{"formula": "single WSe2 sheet on a polar monolayer Ga2Se3 substrate of the α-In2Se3 structure type", "case": "2×2/√3×√3 supercell rotated by 30°, polar layer strained to match, change as the dipole flips from pointing away from WSe2 to pointing toward it", "xc": "optB86b-vdW", "remark": "not checked against measurements", "change in the vacuum electrostatic potential offset V_top − V_bottom [V]": 2.067}